Formula  Space group  System  Functional  Result
Sr2Au3Ga4Bi  P-4m2  neutral vacant Au site (8-fold site), 30 atoms/cell  v2-sregTM  DOS within ~0.4 eV of EF 0.365 states/eV per atom
LaIrCoO6  P312  neutral Ir self-interstitial, 27 atoms/cell  DFT-PBEsol  DOS within ~0.4 eV of EF 0.498 states/eV per atom; spin polarisation of the electronic states near the Fermi level -24.23 %; cell spin magnetic moment 5.793 μ_B; maximum site-projected spin moment 0.605 μ_B
CaYPd6  P-6m2  neutral Ca on the Y site, 48 atoms/cell  HSE12s  DOS within ~0.4 eV of EF 0.258 states/eV per atom
Sr2Pt2Sn  P-1  substitutional Ca impurity at the Sr site, substituted fraction x = 1/12  DFT (r2SCAN)  DOS within ~0.4 eV of EF 0.456 states/eV per atom
IrPt3Si4  Pm  -  MS-B86bl  DOS within ~0.4 eV of EF 0.222 states/eV per atom
delafossite PdCoO2  R-3m  Hf substituting for Pd, 1 in 7  r2SCAN+SOC  DOS within ~0.4 eV of EF 0.209 states/eV per atom
La4Ge3  I-43d  neutral Ge self-interstitial, 28 atoms/cell  r2SCAN+SOC  DOS within ~0.4 eV of EF 0.427 states/eV per atom
ε-FeSi-type NiSi  -  substitutional Mg impurity at the Ni site, substituted fraction x = 1/16  DFT-PBEsol  DOS within ~0.4 eV of EF 0.402 states/eV per atom